Simulation summary

- Mo-substituted SnO2 (P42/mnm, 3.12% of the Sn sublattice, dopant concentration 8.6×10²⁰ cm⁻³), non-SOC calculation, ordered array of neutral impurities, host at its undoped r2SCAN lattice constants: TASK on r2SCAN geometries (remark: not checked against measurements) mean energy of the second-lowest minority-spin Mo d level in the conduction band (above the valence band edge) 5.09 eV, bottom of the second-lowest minority-spin Mo d level in the conduction band (above the valence band edge) 5.01 eV, top of the second-lowest minority-spin Mo d level in the conduction band (above the valence band edge) 5.31 eV, filling of the second-lowest minority-spin Mo d level in the conduction band 0.0 %, share on Mo of the second-lowest minority-spin Mo d level in the conduction band 65 %
- Mo-substituted SnO2 (P42/mnm, 2.08% of the Sn sublattice, dopant concentration 5.7×10²⁰ cm⁻³), non-SOC calculation, ordered array of neutral impurities, host at its undoped r2SCAN lattice constants: LAK on r2SCAN geometries (remark: not checked against measurements) mean energy of the second-lowest minority-spin Mo d level in the conduction band (above the valence band edge) 4.65 eV, bottom of the second-lowest minority-spin Mo d level in the conduction band (above the valence band edge) 4.53 eV, top of the second-lowest minority-spin Mo d level in the conduction band (above the valence band edge) 4.74 eV, filling of the second-lowest minority-spin Mo d level in the conduction band 0.0 %, share on Mo of the second-lowest minority-spin Mo d level in the conduction band 54 %